Computed values

| Crystal | Symmetry | Theory | Remark | Alloy formation enthalpy from the I-42d parent compounds AgGaS2 and AgGaTe2 [meV per atom] |
|---|---|---|---|---|
| Ag2Ga2Te3S | C2 | MS-PBEl | doubtful: it includes the strain energy of another functional's geometry | 23.63 |